{"compound": "monoclinic ordered GaP0.4As0.2Sb0.4", "space_group": "No. 8", "method": "LDA", "theoretical minimum vertical band gap [eV]": 0.257}
{"compound": "MoSSe", "system": "2D sheet", "method": "HSE03", "theoretical minimum vertical band gap [eV]": 1.954}
{"compound": "hexagonal ordered Hg0.5Zn0.5Se", "space_group": "No. 186", "method": "PBE0", "theoretical minimum vertical band gap [eV]": 1.103}
{"compound": "monoclinic GaAl4BN6", "space_group": "No. 8", "system": "P = 9 GPa", "method": "revPBE+D3(BJ)", "theoretical minimum vertical band gap [eV]": 3.751}